DFT results

According to rev-vdW-DF2//r²SCAN+rVV10, the reaction Cl* + AlMe2* → AlMe2Cl (ligand's removal by a reducing agent's fragment; following AlMe2Cl → AlMe2* + Cl*; the grafted Al is bonded to three Rh of the surface) on adsorbate-free Rh(111) (0.99 nm² surface cell) (remark: not checked against measurements; its electronic state is in doubt; r2SCAN+rVV10's magnetism here may be an artefact) has an energy change of reaction, final state = separated products of 2.20 eV, a reaction energy to the adsorbed products, before desorption of 0.14 eV and a desorption energy E_des (gaseous product) of 2.06 eV.
At the LAK on r²SCAN geometries level, an O atom (bonded to 1 Ga and 2 Zn; 3.71 Å from the defect) at an O vacancy (charge 0; the missing O was bonded to 2 Ga and 1 Zn; nearest metals Zn at 1.3 Å, Ga at 1.6 Å, Ga at 2.8 Å, Ga at 3.2 Å and Ga at 3.5 Å) in Ga-Zn-O in the amorphous phase (Ga:Zn at. ratio 2:1) (remark: such values missed their lab check; a learned potential made the glass; includes a lasting rearrangement of the glass) shows a nuclear quadrupole coupling constant C_Q of ¹⁷O of 4.16 MHz.
At the HSE level, Ga-on-Al substitution close to the Al2O3/Al0.25Ga0.75N(0001) heterointerface (Al2O3/Al0.25Ga0.75N interface #1 (Ga-polar, (0001)), 4.8 Å on the amorphous Al2O3 side, bonded to 4 O) (remark: one site in one model; this method missed its lab check) shows an effective Hubbard correlation energy U of the defect at charge -1 of -0.80 eV.
At the r²SCAN level, a defect pair of hafnium incorporated on the germanium sublattice and silicon incorporated on the germanium sublattice in quartz-type GeO2 (net charge 0 e) (remark: such values missed their lab check) shows a Ge 2p binding energy shift relative to defect-free bulk in the initial-state approximation (single atom 4.3 Å from the defect centre) of -0.17 eV, a Ge 2p binding energy shift relative to defect-free bulk in the initial-state approximation (single atom 4.6 Å from the defect centre) of -0.01 eV and an O 1s binding energy shift relative to defect-free bulk in the initial-state approximation (single atom 4.6 Å from the defect centre) of -0.09 eV.
At the LAK on r²SCAN geometries level, an O atom (bonded to 2 In and 1 Zn; 2.80 Å from the defect) at interstitial H (charge -1; as H on metal; nearest metals Zn at 1.6 Å, Zn at 1.7 Å, In at 2.8 Å, Zn at 2.8 Å and Zn at 3.3 Å) in amorphous In-Zn oxide (In:Zn = 1:2) (remark: such values missed their lab check; a learned potential made the glass; usually not the lowest form at this charge) shows a nuclear quadrupole coupling constant C_Q of ¹⁷O of 4.92 MHz.
At the r²SCAN+rVV10 with HSE06 band edges level, copper incorporated on the bismuth sublattice in rhombohedral Bi2Se3 (remark: a further charge may be stable; this method missed its lab check) shows a highest stable charge state of 0.00 e and a minimum stable charge q_min of -2 e.
According to r²SCAN, an O atom (bonded to 2 In and 1 Ga; 3.36 Å from the defect) at an O vacancy holding two H (charge 0; as two H on metals; the missing O was bonded to 2 In, 1 Ga and 1 Zn; nearest metals Zn at 1.7 Å, Ga at 2.0 Å, In at 2.8 Å, In at 2.8 Å and In at 3.2 Å) in amorphous indium gallium zinc oxide with an atomic ratio of In:Ga:Zn = 3:2:1 (remark: such values missed their lab check; a learned potential made the glass; includes a lasting rearrangement of the glass) has a nuclear quadrupole coupling constant C_Q of ¹⁷O of 4.40 MHz and an asymmetry parameter of the nuclear quadrupole interaction of 0.85.
At the r²SCAN+rVV10 level, the band of the Hf-Cl stretch of Cl bonded to Hf (one mode per cell) at the reacting site after the step HfCl4 → HfCl3* + Cl* on (2×2)-O/Ru(0001), 0.25 ML in hcp hollow sites (cell area 1.0 nm²) (remark: such values missed their lab check in r2SCAN+rVV10; the product may have lower forms) shows a harmonic frequency of 363 1/cm.
At the r²SCAN+rVV10 level, the reaction H* + H* → H2(g) (recombinative desorption) at an adatom and the nearest rest atom (Ge-H and Sn-H) on otherwise clean Ge(111)-2×2 with adatoms (1.66 nm² cell) shows a ZPVE correction to the activation barrier of -0.07 eV and a ZPE contribution to the reaction energy, taken to the separated products of -0.10 eV.
At the r²SCAN-D4/SMD//B3LYP-D4 level, the reaction Si(OH)F2-OH + F⁻ (Si–O cleavage, aq) (associative pathway, 3 additional explicit waters, etchant concentration 1 mol/L) (remark: this method missed its lab check) shows a Gibbs energy change ΔG for forming the prereaction complex from the separated reactants at 25 °C of -6.5 kJ/mol, a Gibbs free energy change from the separated reactants to the second intermediate, an adduct, at 25 °C of 51.6 kJ/mol and a Gibbs free energy change from the separated reactants to the product complex at 25 °C of 10.0 kJ/mol.
At the ωB97M-V/C-PCM//B3LYP-D4 level, Zr–O bond cleavage in Zr(OH)3-OZr(OH)3 (ZrO2 cluster model) by HO2⁻ in aqueous solution with the anion's O–O bond left intact (1 M etchant, 3 extra explicit solvent waters, competing path to the lowest found, bond from metal to incoming group forms first) (remark: this method missed its lab check; the metal has fewer neighbors than in many solids, so may react far more easily than its film; the metal may hold too few waters; ωB97M-V's barriers on metals are below measured ones; forms with a further bridge, which can be much lower, were left out) shows a largest free energy barrier at 25 °C measured from the reactants or any preceding minimum of 43.4 kJ/mol.
According to r²SCAN, Gd,F-codoped polar orthorhombic Hf0.5Zr0.5O2 (Pca2₁) with Gd on 12.5% of cation sites and F on 6.25% of anion sites (unstressed, one Hf14Zr14Gd4O60F4 special quasi-random structure, single-domain, long axis labelled 1, positive 3 along the polarization relative to the fluorite parent phase) (remark: not checked against measurements) has an elastic constant C44 of 83 GPa, an elastic constant C55 of 78 GPa and an elastic constant C66 of 111 GPa.
According to r²SCAN+rVV10, an F atom (bonded to Ti of the surface; accepting an H bond from N; one of 2 alike) of reacted SF6 (split into F4S (with no bond to the surface) and 2 × F (on Ti)) on TiN(111) with a complete NH monolayer at the would-be N positions (surface coverage 1.08 nm⁻²) (remark: an idealized termination; other products may be lower) has an adsorbate–substrate bond distance d(F–Ti) of 1.94 Å, a r(H···A) as hydrogen-bond acceptor from N–H of 2.14 Å and a z − z(top heavy atom of the adsorbate-free surface) of 2.2 Å.
At the DD-PBE0 on HSE06 geometries level, a defect pair of silicon incorporated on the gallium sublattice and a phosphorus-site vacancy in zincblende GaP (F-43m) (charge +1, spin 1/2, about Cs symmetry, nucleus: Ga with 4 P at 2.36 to 2.37 Å, 7.66 Å from the atom with the most spin, mean of 2 alike) (remark: this charge is never the stable one; the isotropic part lacks core polarization) shows an isotropic hyperfine parameter a(⁶⁹Ga) of 35.8 MHz and a ⁶⁹Ga anisotropic hyperfine parameter b (A∥ = a + 2b) of 2.66 MHz.
According to ωB97M-V//ωB97X-D3(BJ), an intermediate of the gas-phase ligand exchange Ta((CH3)3CN)(N(CH3)2)3 + BH3 → TaH((CH3)3CN)(N(CH3)2)2 + BH2N(CH3)2 (singlet, with both the old and the new bonds) (remark: not checked against measurements) has a ΔH(298 K) relative to separated reactants of -189.4 kJ/mol.
According to DD-PBE0 on HSE06 geometries, Zn on Si's site in zinc-blende SiGe (F-43m) (an ordered alloy, charge 0, spin 1, about C3v symmetry, nucleus: Zn with 4 Ge at 2.37 to 2.46 Å, part of the defect, 2.46 Å from the atom with the most spin) (remark: probably depends on the cell's size; rough, as it's sensitive to the k-mesh; the isotropic part lacks core polarization) has an isotropic part of the zinc-67 hyperfine coupling of -6.44 MHz and an axial hyperfine parameter b(⁶⁷Zn) (where A∥ = a + 2b) of -2.78 MHz.
According to rev-vdW-DF2//r²SCAN+rVV10, the reaction Ga(CH3)3(g) → Ga(CH3)2* + CH3* (dissociative adsorption; Ga(CH3)2 goes to the N atom and CH3 to the Ga atom) at two bonded surface atoms (bare Ga and bare N) on clean GaN:Sc (10-10) (one Sc on the closest like outermost-layer site not bonded to the site of interest) (1.32 nm² surface cell) (remark: r2SCAN+rVV10 missed its lab check on barriers) has an energy barrier measured from the adsorbed state of 0.07 eV, a transition-state energy relative to the separated reactants of -1.63 eV and a reverse activation barrier Ea(rev) of 0.64 eV.
At the DD-PBE0 on HSE06 geometries level, Ga on Al's site next to O on N's site in wurtzite AlN (P63mc) (charge 0, spin 1/2, about Cs symmetry, nucleus: N with 4 Al at 1.89 to 1.90 Å, 3.6 Å from the atom with the most spin, mean of 2 alike) (remark: this charge is never the stable one) shows a ¹⁴N Fermi contact hyperfine constant of 6.65 MHz, a nitrogen-14 anisotropic hyperfine parameter (A∥ − a)/2 of 0.47 MHz, a ¹⁴N nuclear quadrupole coupling constant of 0.25 MHz and a Voronoi spin population of the atom of 0.013 electrons.
According to harmonic transition-state theory on optB88-vdW//rev-vdW-DF2, SiH3Cl* → SiH2Cl* + H* on Br-precovered, Si-terminated tetragonal WSi2(112) (6.4 Br/nm²) (surface cell area 1.24 nm²) (remark: the same calculation in rev-vdW-DF2 missed its lab check on clean surfaces' barriers; the layer has a lower arrangement that the search missed; the surface itself rearranges; the layer rearranges into a higher form than its reference, and a lower one may exist) has a log₁₀ of the reaction probability per gas-surface collision at 300 °C, without blocking by the layer of -11.3.
At the r²SCAN-D4//ωB97X-D3(BJ) level, the gas-phase protolysis BClI2 + HI → BI3 + HCl (remark: the same calculation in ωB97M-V missed its lab check on activation energies) shows a ΔH‡ (298 K, singlet path, vs. separated reactants) of 86.3 kJ/mol.
According to harmonic transition-state theory on RPBE//rev-vdW-DF2, the reaction Mo(PF3)4* → Mo(PF3)3* + PF3* on Mo/N-terminated β-Mo2N(001) has a log10 of the forward rate constant in s⁻¹ at 200 °C of 10.5, a log10 of the forward rate constant in s⁻¹ at 300 °C of 10.9, a log10 of the forward rate constant in s⁻¹ at 400 °C of 11.3 and a base-10 logarithm of the per-site reverse rate constant in s⁻¹ at 300 °C and unit coverages of 7.5.
According to LAK on r²SCAN geometries, an O atom (bonded to 4 In; 3.46 Å from the defect) at an O vacancy holding one H (charge -1; as H on metal; the missing O was bonded to 2 In and 2 Ga; nearest metals In at 1.8 Å, Ga at 2.0 Å, In at 2.1 Å, Ga at 2.5 Å and Ga at 3.7 Å) in In-Ga-O in the amorphous phase (In:Ga at. ratio 1:2) (remark: such values missed their lab check; a learned potential made the glass; metals trap two of the electrons, and in HSE06 such forms are almost never as stable as charge +1) has a nuclear quadrupole coupling constant C_Q of ¹⁷O of -3.17 MHz.
According to r²SCAN, Mo3Si (Pm-3n) (Cr3Si-type, uniaxial tension along [111], other stress components relaxed) has a length of the most stretched Mo–Si bond at 12.5% tensile strain of 2.914 Å, a length of the most stretched Mo–Si bond at 15% tensile strain of 2.953 Å, a length of the most stretched Mo–Si bond at 17.5% tensile strain of 2.991 Å, a length of the most stretched Mo–Si bond at 20% tensile strain of 3.028 Å, a length of the most stretched Mo–Si bond at 22.5% tensile strain of 3.065 Å and a length of the most stretched Mo–Si bond at 25% tensile strain of 3.100 Å.
At the r²SCAN+rVV10 level, polar Pca2₁ Hf0.75Zr0.25O2 containing Al on 6.25% of cation sites together with compensating O-site vacancies on 1.56% of O sites (fully relaxed, one Hf23Zr7Al2O63 SQS, uniform switching through the tetragonal P4_2/nmc structure) (remark: not checked against measurements; the tetragonal structure is distorted) shows a ferroelectric switching barrier of 54.7 meV per formula unit, an energy difference between the reversed and initial states at fixed dopant positions of 37.4 meV per formula unit and a ½ΔP on switching, c-axis component of 43.9 μC/cm².